DFT results

[Bi(C6H4O2)2]− in water (distorted seesaw, singlet, ligand bound by 4 phenolic O; ligand, in any protonation state: catecholate) was studied in B3LYP-D4/C-PCM with no outer waters, where its ZPE equals 451.8 kJ mol⁻¹ and its Bi coordination number equals 4.